* C11H10ClNO2S (space group P-1): r2SCAN+rVV10 N-site Vzz -7.31 ×10²¹ V/m², asymmetry parameter η of the N EFG tensor 0.57, N NQCC (absolute value) 3.61 MHz, highest pure quadrupole resonance frequency of nitrogen 3.22 MHz, S-site Vzz -25.7 ×10²¹ V/m², asymmetry parameter η of the S EFG tensor 0.82